DFT results

Calculations on an O atom (bonded to 1 In, 2 Ga and 1 Zn; 2.52 Å from the defect) at interstitial H (charge +1; as a hydroxyl; nearest metals Ga at 2.4 Å, In at 2.5 Å, Ga at 2.5 Å, Zn at 2.6 Å and Ga at 2.9 Å) in amorphous mixed oxide of indium, gallium and zinc in the atomic proportions 2:2:1 with DFT-r2SCAN (remark: not checked against measurements; a learned potential made the glass; without the cell's charged background, about 0.2 eV higher per unit of positive charge; with the core hole its sign may differ) yield an O 1s binding energy shift without final-state effects, relative to the O average in the defect-free film of 0.24 eV and an initial-state O 1s core-level shift (CLS) from the same atom's binding energy in the pristine structure of 0.22 eV.
With DFT-r2SCAN, we obtain for an O atom (bonded to 1 In and 3 Zn; 3.01 Å from the defect) at an O vacancy holding two H (charge +2; as one H on metal and a hydroxyl; the missing O was bonded to 3 In and 1 Ga; nearest metals In at 2.1 Å, In at 2.2 Å, Ga at 2.3 Å, In at 2.4 Å and Ga at 3.4 Å) in InGaZnO4 in the amorphous state (remark: not checked against measurements; a learned potential made the glass; without the cell's charged background, about 0.2 eV higher per unit of positive charge; with the core hole its sign may differ) an O 1s binding energy shift without final-state effects, relative to the O average in the defect-free film of 0.01 eV and an initial-state O 1s core-level shift (CLS) from the same atom's binding energy in the pristine structure of -0.01 eV.